When Cl at the Ru(0001)/Ta-terminated WC-type TaN(0001) coincidence interface (interfacial solute density of one atom per 1.01 nm², 16:13 surface cells in coincidence at 13.9°, TaN side strained by 2.2% and 2.2%) is calculated with r2SCAN (remark: not checked against measurements; an idealized interface, with no sites tried inside the TaN; the host has moments that may be an artifact; the conductor would break within itself first), the surface segregation energy, substitutional solute in bulk Ru to the TaN fracture surface, negative if bound is -7.70 eV.